{"formula": "Ca7CrN6", "sg": "#60", "xc": "r²SCAN", "3d orbital population per Cr atom (occupied states)": 4.3, "barycentre of the filled part of the Cr 3d band referenced to the valence band edge E_v [eV]": -3.57, "2p orbital population per N atom (occupied states)": 4.7, "barycentre of the filled part of the N 2p band referenced to the valence band edge E_v [eV]": -3.02}